| Compound | Space group | Case | Theory | Volume [A^3/atom] |
|---|---|---|---|---|
| AlSiP | R3m, rhombohedral | - | r2SCAN | 20.5 |
| intermetallic Ru<sub>2</sub>NiAl<sub>3</sub> | P-3m1, trigonal | at a pressure of 7.5 GPa | WC | 12.3 |